DFT results

N12 run on tetragonal RhAg8 (I4/mmm) (remark: doubtful: it includes the strain energy of another functional's geometry) finished: ΔHf = 0.08 eV per atom
r2SCAN meta-GGA run on rhombohedral Mo4Cr9 (R-3m) finished: ΔHf = 0.32 eV per atom
PET-OMat-S (machine-learned potential) run on Ba8Ir4Cu3Au (R3m) finished: ΔHf = -0.16 eV per atom
PET-OMat-S (machine-learned potential) run on IrCu2 (P-3m1) finished: ΔHf = 0.06 eV per atom
DFT (PBEsol) run on orthorhombic SrCaPdGa (Amm2) finished: ΔHf = -0.55 eV per atom
DFT (PBEsol) run on tetragonal Pd8TeS (P-4) finished: ΔHf = -0.21 eV per atom
MS1 run on tetragonal HfScMn4Al8 (P4/mmm) (remark: doubtful: it includes the strain energy of another functional's geometry) finished: ΔHf = -0.30 eV per atom
r2SCAN meta-GGA run on cubic Ti4Ni3Ag5Al4 (P-43m) finished: ΔHf = -0.23 eV per atom
PET-OMat-S (machine-learned potential) run on rhombohedral Cu2Sn3 (R-3c) finished: ΔHf = 0.04 eV per atom
rVV10 run on monoclinic Ta2Te3 (C2/m), 2D sheet, layer number N = 1 finished: ΔHf = -0.16 eV per atom
optB88-vdW run on orthorhombic Nb4CoNi5Al2 (Amm2) (remark: doubtful: it includes the strain energy of another functional's geometry) finished: ΔHf = -0.34 eV per atom
DFT-LDA run on orthorhombic Cd4S3Se (Pmmm) (remark: doubtful: it includes the strain energy of another functional's geometry) finished: ΔHf = -0.54 eV per atom